Calculated properties

When the Mössbauer signal from 193Ir nuclei in monoclinic Sr6RuIr2O12 in C2/m is calculated with r²SCAN, the Ir IS vs. Ir metal is -1.23 mm/s.
When orthorhombic TiRu7O16 in Immm is calculated with r²SCAN, the net spin moment is 0.08 μB per atom.
We ran r²SCAN on K3Tl(SeO3)2 in P-3 and found that its calculated bandgap is 3.63 eV.
We ran r²SCAN on Zr2Ru12Si7 in P-6 and found that its Zr 4d PDOS at EF (states/eV/Zr atom) is 0.61, its Ru 4d PDOS at EF (states/eV/Ru atom) is 1.05 and its Si 3p PDOS at EF (states/eV/Si atom) is 0.18.
When monoclinic TlMgPS4 in P2_1/m is calculated with r²SCAN shifted to the HSE06 gap, the refractive index at 589 nm nearly normal to the bc plane is 2.43, the nb(589 nm) is 2.45 and the refractive index n for 589 nm light polarised at 5° to the c axis is 2.55.
We ran r²SCAN on monoclinic Ba2AgZn6Al in C2/m and found that its C44 is 38.5 GPa, its C55 is 22.4 GPa, its C66 is 33.4 GPa, its C15 is 7.6 GPa, its C25 is -7.8 GPa and its C35 is 13.7 GPa.
We ran r²SCAN on orthorhombic ScMoSi in Pnma and found that its C11 is 262 GPa, its C12 is 111 GPa, its C13 is 82.8 GPa, its C22 is 212 GPa, its C23 is 96.2 GPa and its C33 is 308 GPa.
When monoclinic Ag13In5 in Pm is calculated with r²SCAN, the cell volume per atom is 18.8 Å3/atom.
When monoclinic C6H18I4N2Pb in P2_1/c is calculated with r²SCAN+rVV10, the me* along b is 0.30 m0 and the me*[001] is 0.32 m0.
When monoclinic C11H13BrO3 in C2 is calculated with HSE06, the calculated bandgap is 5.06 eV.
We ran HSE06 on tetragonal Mn2Ti2O5Br2 in I4/mmm and found that its calculated minimum direct band gap is 3.12 eV.
When tetragonal K10O3I4 in I4/mmm is calculated with HSE06, the calculated bandgap is 2.43 eV.
We ran r²SCAN on rhombohedral CdZn4Se5 in R3m and found that its conduction-band effective mass is 0.13 m0.
We ran r²SCAN on Y4Ni2C5 in Pmm2 and found that its average Bader volume of Y is 14.1 Å3, its average Bader volume of Ni is 14.8 Å3 and its average Bader volume of C is 14.0 Å3.
When triclinic C14H18O6 in P-1 is calculated with r²SCAN+rVV10, the hole effective mass along the a axis is 3.5 m0.
When SrMg5In7 in Imm2 is calculated with r²SCAN, the lightness (L*) is 90, the color coordinate a* is -1, the CIE b* is -2 and the chroma (C*ab) is 2.